Calculated properties

the reaction AlHF2* → AlF2* + H* on Mo(110); harmonic transition-state theory on optB88-vdW//rev-vdW-DF2 (remark: the same calculation in rev-vdW-DF2 missed its lab check on barriers); 300 °C reverse rate constant per site at unit coverages, log10(k/s⁻¹): 12.9; log10 of the reactive sticking coefficient at 300 °C: 0.0
the reaction Si2H6* → 2 SiH3* on Mo/Si-terminated tetragonal MoSi2(110); harmonic transition-state theory on RPBE//rev-vdW-DF2 (remark: it probably has a faster way to split); 300 °C reverse rate constant per site at unit coverages, log10(k/s⁻¹): 8.8; log10 of the reactive sticking coefficient at 300 °C: 0.0